Calculated properties

Crystal; Space group; Functional; Result
Ta2Ga3Al; C2/m; r2SCAN; "avg. Bader charge (Ta) 0.06 e; avg. Bader charge (Ga) -0.24 e; avg. Bader charge (Al) 0.61 e"
Zr3Fe8Co; R3m; r2SCAN; "avg. Bader charge (Zr) 1.41 e; avg. Bader charge (Fe) -0.50 e; avg. Bader charge (Co) -0.25 e"
Ca2Au4AlSi3; P-4m2; r2SCAN; "avg. Bader charge (Ca) 1.44 e; avg. Bader charge (Au) -1.45 e; avg. Bader charge (Al) 1.81 e; avg. Bader charge (Si) 0.36 e"
Cu2HfSeS2; C2/m; r2SCAN; "avg. Bader charge (Cu) 0.42 e; avg. Bader charge (Hf) 2.09 e; avg. Bader charge (Se) -0.90 e; avg. Bader charge (S) -1.02 e"
Ruddlesden-Popper Rb3Cd2Cl7; -; r2SCAN+rVV10; "avg. Bader charge (Rb) 0.88 e; avg. Bader charge (Cd) 1.23 e; avg. Bader charge (Cl) -0.73 e"
YPt7P2; I4/mmm; r2SCAN; "avg. Bader charge (Y) 1.82 e; avg. Bader charge (Pt) -0.35 e; avg. Bader charge (P) 0.32 e"
Ba3Mg2In7; R-3m; r2SCAN; "avg. Bader charge (Ba) 1.12 e; avg. Bader charge (Mg) 1.32 e; avg. Bader charge (In) -0.86 e"
Zr3Ir2Zn; Pmma; r2SCAN; "avg. Bader charge (Zr) 1.55 e; avg. Bader charge (Ir) -1.95 e; avg. Bader charge (Zn) -0.74 e"
Y3Fe2Al4; P-1; r2SCAN; "avg. Bader charge (Y) 1.43 e; avg. Bader charge (Fe) -1.04 e; avg. Bader charge (Al) -0.55 e"
C18H16O4; P-1; r2SCAN+rVV10; "avg. Bader charge (C) 0.21 e; avg. Bader charge (H) 0.06 e; avg. Bader charge (O) -1.18 e"
C18H16BrNO2; P-1; r2SCAN+rVV10; "avg. Bader charge (C) 0.08 e; avg. Bader charge (H) 0.15 e; avg. Bader charge (O) -1.28 e; avg. Bader charge (N) -1.21 e; avg. Bader charge (Br) -0.10 e"
BaZrWO6; P-31c; r2SCAN; "avg. Bader charge (Ba) 1.72 e; avg. Bader charge (Zr) 2.66 e; avg. Bader charge (W) 3.14 e; avg. Bader charge (O) -1.25 e"